Computed values

Q: What does rev-vdW-DF2 give for the reaction Ru(C6H6)(chd)* + O* → Ru(cyclo[CH2CHCHCHCHCH])(C6H6)* + OH* on Ru(0001) precovered with 7.5 O per nm² (1.59 nm² cell, chd: 1,3-cyclohexadiene)?
A: The C-H distance in the transition state (breaking bond) is 1.39 Å, the H-O distance in the transition state (forming bond) is 1.19 Å, the magnitude of the transition state's imaginary frequency (rigid slab) is 1205 cm-1, the net Bader charge on the adsorbate in the transition state is -0.06 e and the zero-point correction to the forward barrier is -0.14 eV.

Task: estimate the LAK on r2SCAN geometries result for an O atom (bonded to 1 In, 1 Ga and 3 Zn; 3.14 Å from the defect) at interstitial H (charge -1; as a hydroxyl; nearest metals Ga at 2.2 Å, Zn at 2.3 Å, Ga at 2.7 Å, Ga at 2.7 Å and In at 3.0 Å) in InGaZnO4 in the amorphous phase (remark: such values missed their lab check; a learned potential made the glass; metals trap two of the electrons, and in HSE06 such forms are almost never as stable as charge +1).
Answer: quadrupole coupling C_Q of ¹⁷O 2.33 MHz

Task: estimate the ωB97M(2)//PBE0-D3(BJ) result for the gas-phase reaction BH3(PMe3) → BH3 + PMe3 (remark: this method missed its lab check).
Answer: bond dissociation enthalpy at 298 K 162.6 kJ/mol

Q: What does r2SCAN on r2SCAN+rVV10 geometries give for the 6-cation-layer free-standing (100) slab of C2/m θ-Al2O3 (indexed on a 11.8 × 2.9 × 5.6 Å cell, 2×1 cell, with 2 × (O replaced by NH) on each face per 33 Å² cell) (remark: not checked against measurements)?
A: The surface energy (mean of both faces, relative to the crystal and free NH3 and H2O at 0 K) is 1.92 J/m², the energy relative to the bulk α (corundum, R-3c) phase and free NH3 and H2O at 0 K is 379.3 meV per cation, the energy of the crystal that it was cut from relative to the bulk α (corundum, R-3c) phase is 54.6 meV per cation and the energy change from the bare film (per O replaced by NH, taking up NH3 and giving off H2O, negative if favorable) is 1.138 eV.

Task: estimate the r2SCAN result for v_O in bixbyite diindium trioxide (Ia-3) (μ_tot(q = +2) = 0 μB, μ_tot(q = +1) = 1 μB) (remark: one charge would lose its carrier to a band; this method missed its lab check).
Answer: transition level above valence band (+2/+1) 1.69 eV and transition level below conduction band (+2/+1) -0.02 eV

Q: What does r2SCAN-D4/SMD//B3LYP-D4 give for the aqueous reaction HF + SiBr(SiH3)3 → HBr + SiF(SiH3)3 (undissociated molecules at 1 mol/L in pure water, no explicit solvent) (remark: checked against only a few measurements; the continuum hydrates HF too weakly)?
A: The Gibbs energy of reaction at 25 °C is -7.2 kJ/mol.

Task: estimate the HSE06 result for the (v_Si–F_O) defect complex in quartz (silicon(IV) oxide) (P3_221) (charge -2, spin 1/2, about C1 symmetry, nucleus: O with 1 Si at 1.58 Å, 2.29 Å from the atom with the most spin) (remark: HSE06, which gave the structure, may spread the hole too far).
Answer: net p spin on the atom (in its PAW sphere) 0.265 electrons

Q: What does ωB97M-V/SMD//B3LYP-D4 give for In-N bond breaking by HF2⁻(aq) in InN modeled as an In(OH)2(H2O)-NHIn(OH)2(H2O) cluster (3 extra explicit H2O, [etchant] = 1 M, incoming ligand coordinates to the metal first) (remark: this method missed its lab check; the change with temperature is unreliable; the metal has fewer neighbors than in many solids, so may react far more easily than its film; the metal may hold too few waters; ωB97M-V's barriers on metals are below measured ones; forms with a further bridge, which can be much lower, were left out)?
A: The Gibbs energy barrier at 80 °C (largest rise from the reactants or any minimum reached first) is 75.0 kJ/mol and the log10 of the Eyring rate per bond in s⁻¹ (80 °C, 1 mol/L of etchant) is 1.8.

Q: What does CCSD(T)//ωB97X-D3(BJ) give for the gas-phase dissociative ionization e⁻ + SiH3(CH2SiMe3) → SiH3⁺ + CH2SiMe3 + 2 e⁻ (remark: not checked against measurements)?
A: The thermochemical threshold energy at 0 K is 11.84 eV.

Task: estimate the HSE06 result for C on O's site next to C on O's site in monoclinic HfO2 (P21/c) (charge +1, spin 1/2, on the O site with 3 Hf at a mean 2.08 Å and the O site with 3 Hf at a mean 2.08 Å, about C1 symmetry, nucleus: O with 4 Hf at 2.15 to 2.26 Å, 2.98 Å from the atom with the most spin).
Answer: isotropic ¹⁷O hyperfine coupling a -4.97 MHz, axial ¹⁷O hyperfine coupling b (A∥ = a + 2b) -2.93 MHz, quadrupole coupling eQVzz/h of ¹⁷O 0.49 MHz, field-gradient asymmetry η 0.40, net spin on the atom (in its Voronoi cell) 0.022 electrons and net s spin on the atom (in its PAW sphere) 0.001 electrons

Q: What does ωB97M-V//ωB97X-D3(BJ) give for the gas-phase ion-pair formation e⁻ + nOctSH → CH3CH2CH2CH2CH2CH2CH2⁺ (rearranged) + CH2SH⁻ + e⁻ (parent molecule: 1-octanethiol) (remark: not checked against measurements)?
A: The thermochemical threshold energy at 0 K is 9.71 eV.

Task: estimate the rev-vdW-DF2//r2SCAN+rVV10 result for the etch step (*N)2(*NH)SiF + H2O(g) → (*N)(*NH)SiF(OH) + *NH (H2O breaking the Si-N back bond (to *N)) on amorphous Si3N4 with 4.3 NH2 and 4.3 NH per nm² (at the Si that starts bonded to F at 1.61, N at 1.70, N at 1.78 and N at 1.82 Å, whose 1.82 Å bond breaks, 1.16 nm² cell) (remark: not checked against measurements; its edge-sharing tetrahedra may be unusually reactive; one patch of a glass that a learned potential made; one site of one small amorphous model; the surface is metastable, as it has a lower form).
Answer: reaction energy (from the separated reactants to the product) -1.74 eV